Simulation summary

When orthorhombic Sc$_{2}$Au in No. 62 is calculated with r2SCAN meta-GGA, the formation energy per atom is -0.71 eV per atom.